TaRu2Al in P4/mmm
functional: PET-OMAD-S (machine-learned potential)
V/N: 14.3 Å^3/atom

Zr4CrC2N3 in I4/mmm
functional: SevenNet-0 (machine-learned potential)
formation energy from the elements: -1.09 eV per atom

ordered Ba0.5Sr0.5ZrO3 in Amm2
functional: SevenNet-l3i5 (machine-learned potential)
remark: without LO-TO splitting
highest optical phonon frequency at Γ: 723 cm^-1

CSi7 in Cm
functional: r²SCAN
V/N: 17.3 Å^3/atom